Calculations on Na6CS [Pmmm] with PET-MAD-S 1.6 (machine-learned potential) yield a formation energy per atom of 0.04 eV per atom.

Calculations on VSnS4 [P-3m1] (-2% uniaxial strain along [1-100]) with LDA yield an atomic volume of 18.6 Å³/atom.